- trigonal AgCl3Mg in P-31m: PET-OMat-S (machine-learned potential) (remark: without LO-TO splitting) top optical phonon 291 cm⁻¹
- monoclinic Fe5O8 in C2/m: HISS largest spin moment on one atom 4.245 μB